Computed values

crystal  symmetry  functional  remark  result
Br6 In1 Li1 Th1  P$\bar{3}$1c, #163  r2SCAN+rVV10 shifted to the HSE06 gap  -  refractive index at 589 nm (E ⊥ c) 2.00; refractive index along the c axis at 589 nm 2.01
Cu2 Li2 Se4 Zr1  C2/m, #12  DFT (r2SCAN)  -  theoretical minimum direct energy gap 0.09 eV
C3H6KNO5  P21/c  r2SCAN+rVV10  -  per-atom electron population of the occupied K(3p) states 6.0; centroid of the occupied K 3p PDOS (E$_{VBM}$ = 0) -11.01 eV; per-atom electron population of the occupied C(2p) states 2.2; centroid of the occupied C 2p PDOS (E$_{VBM}$ = 0) -5.31 eV; per-atom electron population of the occupied O(2p) states 4.8; centroid of the occupied O 2p PDOS (E$_{VBM}$ = 0) -3.16 eV
Dy1 Li3 S6 Y2  C2/m, #12  DFT (r2SCAN)  4f levels left out  E_above_hull 0.0 meV per atom; ρ 3.75 g/cm³